First-principles data

LiScN2F2 (P21/c)
functional: PET-MAD-S 1.6 (machine-learned potential)
E_form: -2.09 eV per atom

zinc blende ZnS
functional: r2SCAN
E_form: -0.98 eV per atom
experiment: formation enthalpy = -206 kJ/mol (sphalerite, 298 K)

Al3AsSb2 (P3m1)
functional: LAK
remark: doubtful: it includes the strain energy of another functional's geometry
E_form: -0.31 eV per atom

MnCdS2 (P-3m1)
functional: PBEsol
remark: not the ground state
E_form: -0.44 eV per atom

ordered Sc0.5In0.5N (P4/mmm)
functional: LDA
E_form: -1.10 eV per atom

rutile hafnium oxide
functional: r2SCAN
remark: doubtful: it includes the strain energy of another functional's geometry
E_form: -3.76 eV per atom
experiment: HfO2 (phase not stated): formation enthalpy = -271.5 kcal/mol (298 K)

LiZn2O3 (C2/c)
functional: PBEsol
E_form: -1.37 eV per atom

MgCaSeTe (R3m)
functional: PBE
E_form: -1.39 eV per atom

Rh3Ru (P63/mmc)
functional: r2SCAN
remark: doubtful: it includes the strain energy of another functional's geometry
E_form: 0.05 eV per atom

ordered In0.5Al0.5BN2 (P3m1)
functional: PET-OMat-S (machine-learned potential)
E_form: -0.38 eV per atom

CoGaO3 (Pm-3m)
functional: LDA
remark: doubtful: it includes the strain energy of another functional's geometry
E_form: -1.03 eV per atom

CuBe2H6 (C222)
functional: PET-MAD-S 1.6 (machine-learned potential)
E_form: 0.20 eV per atom

TlInTe5 (I-4), I-4 order with 33% unlike pairs
functional: PBE+D3(BJ)
E_form: -0.19 eV per atom

anatase-type zirconia
functional: PBEsol
remark: doubtful: it includes the strain energy of another functional's geometry
E_form: -3.47 eV per atom
experiment: ZrO2 (baddeleyite, P21/c): formation enthalpy = -258.2 kcal/mol

AlInScN3 (Imm2)
functional: PBEsol
E_form: -0.95 eV per atom

cubic antiperovskite Ca3GeO (Pm-3m)
functional: r2SCAN
E_form: -1.75 eV per atom